Calculated properties

G0W0@ωB97X-D3(BJ)//ωB97X-D3(BJ) gives gaseous InCl(PH3) (name: chloro(phosphine)indium) an EB of occupied level 1 (numbered from the HOMO, degenerate levels grouped) of 9.0 eV.
r2SCAN+rVV10 gives the band of the symmetric Hf-N stretch of N bonded to two C and Hf (mixed with the rock of CH3 bonded to N; symmetric N-C stretch of CH3 bonded to N; one mode per cell) at the reacting site after the step Ge-H* + Hf(NMe2)4 → Ge-Hf(NMe2)3* + HNMe2 on H-passivated Ge(111) surface with one H bonded to each top-layer Ge (A_cell = 1.2 nm²) (remark: not checked against measurements; the product may have lower forms) an IR intensity per cell with the field normal to the surface of 1.3 km/mol.
r²SCAN gives interstitial oxygen in amorphous indium gallium zinc oxide (In:Ga:Zn = 3:1:1) (site hosting a peroxo group at defect charge 0, one O neighboring Zn at 1.99 Å and In at 2.18 Å, its partner three In at 2.15, 2.24 and 2.64 Å, Fermi level at the bottom of the conduction band, with respect to 1/2 O2) (remark: a learned potential made the glass; not checked against measurements, and a related check on crystals missed; a single hole may be bound too weakly; one site in one model) a charged-state formation energy (q = -1) of 0.45 eV.
RPBE on rescaled r2SCAN geometries gives a freestanding (10-10) thin film (t = 0.42 nm) of trigonal Ni-Al compound Ni2Al3 [P-3m1, no. 164] (4 atomic layers thick, Al-terminated top and bottom, current in the [0001] direction at 300 K) (remark: not checked against measurements; very sensitive to the Fermi level) a width-normalized ballistic conductance of 0.809 G₀/nm, a Sharvin conductance per unit cross section GSh/A of 0.148 ×10¹⁵ S/m², a ballistic G/A as a fraction of the bulk value of 0.330 and a bulk-normalized conductivity (CRTA, same τ as bulk) of 0.190.
LAK on r2SCAN geometries predicts that an H atom (neighbours In at 1.88 Å (which has 4 O), In at 1.95 Å (5 O); nearest O at 2.48 and 2.62 Å) at an O vacancy holding one H (charge +1; as H on metal; the missing O was bonded to 3 In; nearest metals In at 2.1 Å, In at 2.2 Å, In at 2.3 Å, In at 3.1 Å and In at 3.2 Å) in amorphous In2O3 (a-In2O3) (remark: such values missed their lab check, which had only other elements; a learned potential made the glass) has a ²H QCC (C_Q) of 0.055 MHz and an asymmetry ηQ of the quadrupole coupling tensor of 0.19.
ωB97M-V/SMD//B3LYP-D4 predicts that Si-Si oxidation in the Si(SiH3)F2-SiH3 silicon cluster model by H2O2(aq) (with 1 more explicit water and 1 M etchant, oxidation over multiple steps) (remark: this method missed its lab check; the change with temperature is unreliable) has a Gibbs free energy barrier at 80 °C (largest rise from the reactants or any preceding minimum) of 108.5 kJ/mol and a log10 of the Eyring rate constant per bond (s⁻¹) at 80 °C and 1 M etchant of -3.2.
r2SCAN+rVV10//rev-vdW-DF2 predicts that SiH2CH3_ad on the Si termination of tetragonal MoSi2(112) already bearing Cl adatoms at an areal density of 8.1 nm⁻² (lateral cell area: 1.24 nm²) (remark: the same calculation in rev-vdW-DF2 missed its lab check on clean surfaces; the surface itself rearranges; the layer rearranges into a higher form than its reference, and a lower one may exist; an adsorbed state may be short-lived; the layer has a lower arrangement that the search missed; may include a further rebuilding of the surface) has a reaction energy to form it from the gases CH4, SiH4 and H2 of 0.60 eV and an adsorption energy relative to that on the clean surface (positive = destabilized) of 1.26 eV.
r2SCAN on HSE06 geometries predicts that Ga on Mg's site next to Sc on Mg's site in MgO [Fm-3m] (charge +1, spin 1/2, about C2v symmetry, nucleus: Sc with 6 O at 2.09 to 2.12 Å, part of the defect, 3.07 Å from the atom with the most spin) (remark: this charge is never the stable one) has a spin density integrated over the atom's Voronoi cell of 0.000 electrons.
ωB97M-V//ωB97X-D3(BJ) predicts that gaseous Cr(CO)4(OH2) (name: aquatetracarbonylchromium) (remark: a ground state's spin is unsure) has a change in cation energy upon geometry optimization from the neutral structure of -0.65 eV.
HSE gives C on N's site next to Y on Al's site in wurtzite AlN [P63mc] (charge 0, spin 1/2, about C3v symmetry, nucleus: Al with 4 N at 1.90 to 1.92 Å, 2.73 Å from the atom with the most spin) a ²⁷Al nuclear quadrupole coupling constant (NQCC) of 2.96 MHz, an asymmetry of the EFG tensor of 0.00, a spin density integrated over the atom's Voronoi cell of 0.006 electrons, a l = 0 projected spin population in the atom's PAW sphere of -0.001 electrons, a PAW-sphere p spin population of the atom of -0.003 electrons and a Nd↑ − Nd↓ in the atom's PAW sphere of 0.002 electrons.
r2SCAN+rVV10 gives wurtzite AlN with 16.7% Zn and 16.7% Ti on the cation sublattice ((0001) film, εxx = εyy = -2%, single SQS cell (Al32Zn8Ti8N48), lowest unconstrained switching pathway found, 48 f.u. switched) a VTS per cation of 21.70 Å³, an axial ratio c/a at the transition state of 1.682 and a calculated band gap Eg (at the transition state) of 1.53 eV.
PBEsol on rescaled r2SCAN geometries predicts that P migration by the interstitial mechanism in NbAl3 [I4/mmm] (remark: not checked against measurements) has an energy barrier to diffusion parallel to the (001) plane uncorrected for zero-point vibrations of 0.64 eV and an activation energy for migration in the (001) plane including r2SCAN zero-point energy of 0.61 eV.
r²SCAN gives an O atom (bonded to 2 In and 1 Ga; 2.49 Å from the defect) at interstitial H (charge -1; as H on metal; nearest metals In at 1.8 Å, In at 2.0 Å, In at 2.1 Å, Ga at 3.2 Å and In at 3.5 Å) in amorphous In-Ga oxide (In:Ga = 2:1) (remark: not checked against measurements; a learned potential made the glass; usually not the lowest form at this charge; without the cell's charged background, about 0.2 eV higher per unit of positive charge; with the core hole its sign may differ) an initial-state oxygen 1s core-electron binding energy minus its mean value in the film without defects of -0.19 eV and an initial-state contribution to the O 1s binding energy shift, referenced to the same atom with no defect present of -0.07 eV.
optB88-vdW//rev-vdW-DF2 gives the reaction Al(CH3CH(CH2)CH3)3* → Al(CH3CH(CH2)CH3)2* + CH3CH(CH2)CH3* on Al-terminated RuAl(100) precovered with 2.5 (Cp) per nm² (lateral cell area: 1.61 nm²) (remark: the same calculation in rev-vdW-DF2 missed its lab check on clean surfaces' barriers) a transition-state energy relative to the adsorbed reactant of 0.75 eV and a saddle-point energy with respect to the gaseous reactant of -0.48 eV.
LDA on r2SCAN+rVV10 geometries predicts that the Pt(111)/wz-Al0.67Sc0.33N(0001)/Pt(111) heterostructure under short-circuit conditions (8 cation planes thick, ordered alloy with zigzag chains of the rarer cation, fcc Pt strained to fit the film, abrupt single-domain model, polarized from bottom to top, with one N vacancy in the outermost layer at the bottom interface, one per 55 Å², neutral cell) (remark: not checked against measurements) has an uncorrected vacancy formation energy referenced to N2 at 0 K of 1.39 eV.
RPBE ΔSCF on r2SCAN+rVV10 geometries predicts that a Co atom (in C11H10Co2O5; bonded to 4 C and Co, and to 2 W of the surface) of the adsorbed product of the step CCTBA → CO* + C11H10Co2O5* (CCTBA dissociates at its Co-C bond) on clean W(110) (adsorbed at an areal density of 0.88/nm²) (remark: its lab check passed, but had no case like this; its calibration, in a metal, may not carry over; the product may have lower forms; less sure for a transition metal in a compound) has a Co 2p3/2 binding energy (referenced to the Fermi level, calibrated to one measured line) of 778.94 eV.
LAK with a full core hole on r2SCAN geometries gives an O atom (neighbours Zn at 2.00 Å (which has 4 O), In at 2.12 Å (5 O), In at 2.17 Å (5 O), In at 2.42 Å (6 O); 2.68 Å from the defect) at an O vacancy (charge +2; the missing O was bonded to 2 In and 2 Zn; nearest metals Zn at 2.2 Å, Zn at 2.7 Å, In at 2.8 Å, In at 3.0 Å and Zn at 3.1 Å) in amorphous In-Zn-O with In:Zn = 1:2 (1 eV broadening, energies calibrated against the measured ZnO peak) (remark: not checked against measurements; a learned potential made the glass) an O K-edge absorption cross section at the 1st of 3 peaks of 0.86 Mb, an oxygen K-edge photoabsorption cross section at peak 2 of 3 of 0.64 Mb and a photoabsorption cross-section σ at the 3rd of 3 O K-edge peaks of 0.69 Mb.
r2SCAN+rVV10//rev-vdW-DF2 gives the reaction Ru(tmm)(CO)3* → Ru(CO)3* + tmm* on Ru(10-15) precovered with 8.9 CO per nm² (1.69 nm² cell, tmm: trimethylenemethane) (remark: the same calculation in rev-vdW-DF2 missed its lab check on clean surfaces' barriers; an adsorbed state may be short-lived; the saddle has no imaginary mode on a rigid slab) a transition-state energy relative to the adsorbed reactant of 0.84 eV.
optB88-vdW//rev-vdW-DF2 gives the reaction AlH(Me-amd)* → AlH* + Me-amd* on Al/Cu-terminated η2-CuAl(001) (axes b < c < a) (Me-amd: N,N'-dimethylacetamidinate) (remark: this method puts whole depositions too far uphill) a surface reaction energy ΔE, each adsorbate in its own cell of 0.17 eV.
HSE gives the Co(La) defect in hexagonal La2O3 (spin state with total moment 4 μB for defect charge 0 and 3 μB for defect charge -1) an acceptor ionization energy (-1/0) of 2.10 eV and a (-1/0) acceptor level below the conduction band of 3.14 eV.
PBEsol on HSE06 geometries gives a nearest-neighbor Ti(Zr)–Y(Zr) pair in monoclinic ZrO2 (charge 0, spin 1/2, about C1 symmetry, nucleus: Ti with 6 O at 1.85 to 2.14 Å, part of the defect, 2.85 Å from the atom with the most spin) (remark: a lower, rearranged state exists) a spin density integrated over the atom's Voronoi cell of -0.014 electrons.
LAK ΔSCF on r2SCAN geometries predicts that an O atom (neighbours Ga at 1.82 Å (which has 5 O), Ga at 1.85 Å (4 O), In at 2.09 Å (6 O); 3.66 Å from the defect) at interstitial H (charge -1; as H on metal; nearest metals Ga at 1.5 Å, Ga at 1.9 Å, Ga at 2.8 Å, In at 3.0 Å and Ga at 3.1 Å) in amorphous In-Ga-O with In:Ga = 1:2 (remark: not checked against measurements; a learned potential made the glass; usually not the lowest form at this charge; without the cell's charged background, about 0.2 eV higher per unit of positive charge) has a ΔEB(O 1s) with respect to the pristine-film O average of -0.24 eV.
r²SCAN predicts that the O interstitial at the a-SiO2/a-InGaZnO4 interface, structural model 2 (6.3 Å into the amorphous InGaZnO4 from interface 2, bonded to 1 Ga + 1 In + 1 Zn at charge +2, bonded to 1 Ga + 1 In + 1 Zn at charge -2) (remark: one site in one model; the glass itself may hold the carrier; the defect moves or rebonds away from this site; not converged with the cell's size; its depth differs with its charge; the same calculation in HSE06 missed its lab check) has an E(0/-2) − EV, with EV of amorphous InGaZnO4 of 0.85 eV.
GGA-PBEsol predicts that the band of the rock of CH3 bonded to Si (mixed with the antisymmetric Si-C stretch of CH3 bonded to Si; the 2nd highest in wavenumber of 3 such; 2 modes per cell) at the reacting site after the step SiMe3(NMe2) → SiMe3* + NMe2* on clean low-quartz SiO2(0001) terminated by siloxane bridges (A_cell = 1.4 nm²) (remark: not checked against measurements; the product may have lower forms) has an IR intensity per cell with the field normal to the surface of 2.1 km/mol.
r2SCAN+rVV10 gives an isolated Zn adatom on Ag(100) (remark: this method missed its lab check on metal adatoms) an adsorption energy relative to the free atom (negative = bound) of -1.362 eV.
r2SCAN+rVV10//rev-vdW-DF2 predicts that SiH2I2/Si-covered δ-Ni2Si(100) (b < a < c, Ni-terminated, 13.4 Si/nm²) (lateral cell area: 1.05 nm²) (remark: the same calculation in rev-vdW-DF2 missed its lab check on clean surfaces) has an adsorption energy E_ads (negative = bound) of -0.64 eV.
r2SCAN ΔSCF on r2SCAN+rVV10 geometries predicts that a C atom (bonded to H and 2 C, and to Co of the surface; C-C 1.43 to 1.44 Å, C-surface Co 2.02 Å; one of 2 alike) of intact adsorbed PhSH on clean Co(0001) (adsorbed at an areal density of 1.19/nm²) (remark: not checked against measurements; at best metastable, as a reacted form is lower) has a core-level C 1s binding-energy shift (relative to C bonded to H and 2 C in gaseous PhSH, C-C 1.39 Å, the higher in binding energy of 2 such, after adding the adsorbate-free surface's work function) of -1.01 eV, an initial-state part of the C 1s shift (relative to C bonded to H and 2 C in gaseous PhSH, C-C 1.39 Å, the higher in binding energy of 2 such, after adding the adsorbate-free surface's work function) of 1.88 eV and a final-state (screening) part of the C 1s shift (relative to C bonded to H and 2 C in gaseous PhSH, C-C 1.39 Å, the higher in binding energy of 2 such, after adding the adsorbate-free surface's work function) of -2.89 eV.
r2SCAN molecular dynamics predicts that one impact of a neutral 50 eV Ar atom on Mo(110), with half a layer of O in threefold hollows (2×1) (incident along the normal, aimed at a point 0.1 Å from the middle of the widest gap between the top atoms, on a line that passes 1.57 Å from Mo 0.1 Å below the top and 1.60 Å from Mo 0.1 Å below the top, slab at 0 K, depths below the host's highest atom, negative above it) (remark: one trajectory, not a mean) has a projectile depth position (t = 0.8 fs) of -3.84 angstrom, a projectile depth position (t = 5 fs) of -3.19 angstrom, a projectile depth position (t = 9.2 fs) of -2.54 angstrom, a projectile depth position (t = 13.4 fs) of -1.89 angstrom, a projectile depth position (t = 17.8 fs) of -1.24 angstrom and a projectile depth position (t = 22.5 fs) of -0.60 angstrom.
GGA-PBEsol predicts that the band of the symmetric Mo-O stretch of O bonded to Mo and three Zn (mixed with the Zn-O stretch of O bonded to Mo and three Zn; one mode per cell) at the reacting site after the step MoO2Cl2 → MoO2Cl* + Cl* on pristine wurtzite ZnO(10-10) surface (A_cell = 1.3 nm²) (remark: the product may have lower forms) has a mean length of the bonds involved in the stretch of 1.981 angstrom.
r2SCAN-D4//ωB97X-D3(BJ) predicts that the gas-phase abstraction Ru(MeCp)2 + H → Ru(cyclo[C(CH2)CHCHCHCH])(MeCp) + H2 (remark: the same calculation in ωB97M-V missed its lab check on activation energies) has a 298 K activation enthalpy for the doublet channel measured from the separated-reactant asymptote of 1.6 kJ/mol.
DD-PBE0 on HSE06 geometries predicts that the Ru(Ti) defect in rutile (TiO2) (charge +1, spin 3/2, about D2h symmetry, nucleus: Ti with 6 O at 1.90 to 2.00 Å, 3.01 Å from the atom with the most spin, mean of 2 alike) has a spin density integrated over the atom's Voronoi cell of 0.004 electrons.
optB88-vdW//rev-vdW-DF2 gives the reaction Sc(acac)3(g) + SiH2I2(g) → ScSi(s) + 9/2 C2H2(g) + 6 CO(g) + 7 H2(g) + 2 I(g) (acac: acetylacetonate) (remark: this method missed its lab check, putting depositions too far uphill) a ZPE-uncorrected reaction energy (electronic energies only) of 27.99 eV, a reaction Gibbs energy at 200 °C with all gaseous species at partial pressures of 1 bar of 14.07 eV, a reaction Gibbs energy at 300 °C with all gaseous species at partial pressures of 1 bar of 11.61 eV and a reaction Gibbs energy at 400 °C with all gaseous species at partial pressures of 1 bar of 9.14 eV.